First-principles data

Mg₂CoAl [P6₃/mmc, No. 194], on the lattice of Mg2PtAl | hybrid DFT (HSE06) | average DOS within approximately ±0.2 eV of the Fermi level: 0.584 states/eV per atom | G_Hill: 24.70 GPa | Hill-averaged Young's modulus: 64.51 GPa | single-crystal elastic constant C11: 95.09 GPa | single-crystal elastic constant C12: 51.27 GPa | single-crystal elastic constant C13: 41.25 GPa